{"formula": "RuV4W", "sg": "P4/mmm", "xc": "MACE-MPA-0 (machine-learned potential)", "bulk modulus [GPa]": 266}